CCuNSe in P6_3mc, hexagonal; GGA-PBEsol (remark: without LO-TO splitting); highest Γ-point phonon frequency: 2184 1/cm
PdZn5 in P-62m; HSE03; theoretical electronic band gap: 0.0 eV
LuTaN2 in P63/mmc; HISS; atomic volume: 11 Å^3/atom
C2NbTa2W in P3m1, trigonal; MS-B86bl; density of states within about 0.2 eV of the Fermi energy: 0.314 states/eV per atom